Sn4HgSe2Te3 [R3m]; GGA-PBEsol; electronic DOS in a window of about ±0.2 eV centered on the Fermi energy 0.179 states/eV per atom
CrB-type VB [Cmcm], -2.25% uniaxial strain along [100], other dimensions held; GGA-PBEsol; electronic DOS in a window of about ±0.2 eV centered on the Fermi energy 0.302 states/eV per atom; ⟨vF⟩ 4.207 10⁵ m/s; strain energy per atom 7.925 meV atom⁻¹; uniaxial stress σ (positive in tension) -12.53 GPa
Al2 Ga3 N4 P1 [R3m], pressurized to 6 GPa; GGA-PBEsol; electronic DOS in a window of about ±0.2 eV centered on the Fermi energy 0.097 states/eV per atom
CaCu2Sn2 [C2/m]; r²SCAN; electronic DOS in a window of about ±0.2 eV centered on the Fermi energy 0.345 states/eV per atom